DFT results

| compound | space group | theory | result |
|---|---|---|---|
| Co2 S6 Ta9 | P-62m, hexagonal | r2SCAN | interband ε2 at 3 eV 13; interband ε2 at 5 eV 9.7 |
| B6 Hf1 Nb2 | P6/mmm, hexagonal | r2SCAN | interband ε2 at 3 eV 9.5; interband ε2 at 5 eV 9.5 |
| Ca2Pt4CuP3 | P-4m2 | r2SCAN | interband ε2 at 3 eV 9.3; interband ε2 at 5 eV 6.5 |
| Ba1 Li1 Tl4 | Cmcm, orthorhombic | r2SCAN | interband ε2 at 3 eV 6.8; interband ε2 at 5 eV 3.5 |
| La3MgO | Imm2 | r²SCAN+rVV10 | interband ε2 at 3 eV 6.1; interband ε2 at 5 eV 3.4 |
| Mg2 Pd1 Zn2 | C2/c, monoclinic | r2SCAN | interband ε2 at 3 eV 8.9; interband ε2 at 5 eV 3.4 |
| Ag3 Sc1 Zn8 | P3m1, trigonal | r2SCAN | interband ε2 at 0.5 eV 113; interband ε2 at 0.75 eV 51; interband ε2 at 1 eV 60; interband ε2 at 1.25 eV 39; interband ε2 at 1.5 eV 34; interband ε2 at 2 eV 23 |
| LiThPdGe2 | I-4m2 | r2SCAN | interband ε2 at 0.5 eV 12; interband ε2 at 0.75 eV 17; interband ε2 at 1 eV 38; interband ε2 at 1.25 eV 25; interband ε2 at 1.5 eV 21; interband ε2 at 2 eV 18 |
| Au5 Ge2 La4 | P2/m, monoclinic | r2SCAN | interband ε2 at 3 eV 9.6; interband ε2 at 5 eV 8.7 |
| P1 Ta2 Ti1 | Cmcm, orthorhombic | r2SCAN | interband ε2 at 0.5 eV 37; interband ε2 at 0.75 eV 39; interband ε2 at 1 eV 37; interband ε2 at 1.25 eV 33; interband ε2 at 1.5 eV 29; interband ε2 at 2 eV 22 |
| Ca4 Cu1 Pt2 | R-3m, rhombohedral | r2SCAN | interband ε2 at 3 eV 6.2; interband ε2 at 5 eV 4.4 |
| Pt2As | C2/m | r2SCAN | interband ε2 at 3 eV 16; interband ε2 at 5 eV 9.5 |
| Al2 H2 Sr1 | P-3m1, trigonal | r2SCAN | interband ε2 at 3 eV 15; interband ε2 at 5 eV 5.8 |
| MgCuZn | P-4m2 | r2SCAN | interband ε2 at 3 eV 12; interband ε2 at 5 eV 3.4 |
| Fe4Rh2Pd3 | P-3m1 | r2SCAN | interband ε2 at 3 eV 18; interband ε2 at 5 eV 6.3 |
| Al2 Ni4 Sc3 | C2/m, monoclinic | r2SCAN | interband ε2 at 3 eV 12; interband ε2 at 5 eV 6.7 |
| Fe3 Si2 Y1 | P6/mmm, hexagonal | r2SCAN | interband ε2 at 0.5 eV 58; interband ε2 at 0.75 eV 67; interband ε2 at 1 eV 42; interband ε2 at 1.25 eV 30; interband ε2 at 1.5 eV 28; interband ε2 at 2 eV 22 |
| Au3 In1 La2 Zn4 | P-4m2, tetragonal | r2SCAN | interband ε2 at 0.5 eV 87; interband ε2 at 0.75 eV 46; interband ε2 at 1 eV 35; interband ε2 at 1.25 eV 22; interband ε2 at 1.5 eV 19; interband ε2 at 2 eV 13 |
| Au1 Cu2 Ga2 | C2/m, monoclinic | r2SCAN | interband ε2 at 3 eV 12; interband ε2 at 5 eV 5.5 |
| Nb5 Zn1 | P4/mmm, tetragonal | r2SCAN | interband ε2 at 3 eV 18; interband ε2 at 5 eV 15 |
| Ga2 Pd1 Rh1 Sc4 | R-3m, rhombohedral | r2SCAN | interband ε2 at 0.5 eV 66; interband ε2 at 0.75 eV 19; interband ε2 at 1 eV 9.4; interband ε2 at 1.25 eV 8.2; interband ε2 at 1.5 eV 8.5; interband ε2 at 2 eV 6.7 |
| Ca3PdIn3Si2 | P-62m | r2SCAN | interband ε2 at 3 eV 14; interband ε2 at 5 eV 5.4 |
| As1 Ge1 Hf2 | P4/mmm, tetragonal | r2SCAN | interband ε2 at 0.5 eV 13; interband ε2 at 0.75 eV 13; interband ε2 at 1 eV 8.4; interband ε2 at 1.25 eV 7.1; interband ε2 at 1.5 eV 9.4; interband ε2 at 2 eV 13 |
| Al2 Ga2 Sn1 | I4/mmm, tetragonal | r2SCAN | interband ε2 at 0.5 eV 53; interband ε2 at 0.75 eV 70; interband ε2 at 1 eV 111; interband ε2 at 1.25 eV 76; interband ε2 at 1.5 eV 72; interband ε2 at 2 eV 48 |